[PBEsol, from the optical spectrum] monoclinic Y3Pd2Pt4In3 in C2/m, no. 12, wavelength: 633, thickness: 10: plasma frequency of the conduction electrons = 4.34 eV
[r²SCAN, from the optical spectrum] cubic Pd2TiIn in Fm-3m, no. 225: plasma frequency of the conduction electrons = 3.90 eV
[r²SCAN, from the optical spectrum] cubic Li12CaHg in Fm-3c, no. 226: plasma frequency of the conduction electrons = 4.45 eV
[r²SCAN+rVV10, from the optical spectrum] B2 PdAl: plasma frequency of the conduction electrons = 8.31 eV
[PBE, from the optical spectrum] trigonal Mg2Zr2S5 in P-3m1, no. 164, wavelength: 633, thickness: 10: plasma frequency of the conduction electrons = 2.77 eV
[PBE, from the optical spectrum] cubic MgAuIn in F-43m, no. 216, wavelength: 633, thickness: 10: plasma frequency of the conduction electrons = 7.31 eV
[r²SCAN+rVV10, from the optical spectrum] Zr2Rh in I4/mmm: plasma frequency of the conduction electrons = 4.12 eV
[r²SCAN, from the optical spectrum] trigonal LiMgCd in P3m1, no. 156: plasma frequency of the conduction electrons = 6.70 eV
[r²SCAN, from the optical spectrum] cubic ScCo2Al in Fm-3m, no. 225: plasma frequency of the conduction electrons = 3.23 eV
[r²SCAN+rVV10, from the optical spectrum] CaCuIn2 in Cmcm: plasma frequency of the conduction electrons = 4.57 eV
[r²SCAN+rVV10, from the optical spectrum] tetragonal Bi5F in I-4m2, no. 119: plasma frequency of the conduction electrons = 7.91 eV
[r²SCAN, from the optical spectrum] rhombohedral HfCu4Be in R3m, no. 160: plasma frequency of the conduction electrons = 1.89 eV
[PBEsol, from the optical spectrum] orthorhombic Sr2Mg2Au in Immm, no. 71, wavelength: 350, thickness: 10: plasma frequency of the conduction electrons = 4.10 eV
[r²SCAN, from the optical spectrum] orthorhombic LuNiSi in Pnma, no. 62: plasma frequency of the conduction electrons = 3.70 eV
[PBEsol, from the optical spectrum] trigonal Y3AsS2 in P-3m1, no. 164, wavelength: 633, thickness: 200: plasma frequency of the conduction electrons = 4.98 eV
[r²SCAN+rVV10, from the optical spectrum] ScTi2PtN in I4/mcm: plasma frequency of the conduction electrons = 2.39 eV
[r²SCAN, from the optical spectrum] Li3MgPd2Ge2 in R-3m: plasma frequency of the conduction electrons = 5.76 eV
[r²SCAN+rVV10, from the optical spectrum] tetragonal NaAl5Ge in P4/nmm, no. 129, wavelength: 633, thickness: 10: plasma frequency of the conduction electrons = 6.46 eV
[r²SCAN, from the optical spectrum] orthorhombic ScGe in Cmcm, no. 63: plasma frequency of the conduction electrons = 3.97 eV
[PBEsol, from the optical spectrum] CaSbTe2 in P4/mmm, wavelength: 800, thickness: 10: plasma frequency of the conduction electrons = 7.01 eV
[r²SCAN, from the optical spectrum] rhombohedral Ag2I3Br4 in R-3m, no. 166: plasma frequency of the conduction electrons = 1.56 eV
[r²SCAN, from the optical spectrum] tetragonal Ca2Mg2Hg in I4/mmm, no. 139: plasma frequency of the conduction electrons = 5.51 eV
[r²SCAN, from the optical spectrum] BaRh2 in Fd-3m: plasma frequency of the conduction electrons = 3.97 eV
[r²SCAN, from the optical spectrum] hexagonal MoNiP2 in P6_3/mmc, no. 194: plasma frequency of the conduction electrons = 3.39 eV
[r²SCAN, from the optical spectrum] trigonal Y4ScSi3 in P-31m, no. 162, wavelength: 633, thickness: 10: plasma frequency of the conduction electrons = 1.77 eV
[r²SCAN, from the optical spectrum] TiFe in Pm-3m: plasma frequency of the conduction electrons = 3.72 eV
[PBE, from the optical spectrum] tetragonal ScGaAl2 in P4/mmm, no. 123, wavelength: 633, thickness: 10: plasma frequency of the conduction electrons = 5.90 eV
[r²SCAN, from the optical spectrum] tetragonal Li2AgGa3 in I4_1/amd, no. 141: plasma frequency of the conduction electrons = 5.56 eV
[r²SCAN, from the optical spectrum] orthorhombic YTaB4 in Cmmm, no. 65: plasma frequency of the conduction electrons = 2.51 eV
[r²SCAN, from the optical spectrum] Th2RuI2 in P-3m1: plasma frequency of the conduction electrons = 1.70 eV
[r²SCAN, from the optical spectrum] cubic CaSn3 in Pm-3m, no. 221: plasma frequency of the conduction electrons = 5.16 eV
[r²SCAN+rVV10, from the optical spectrum] cubic PtPbBi in F-43m, no. 216: plasma frequency of the conduction electrons = 6.73 eV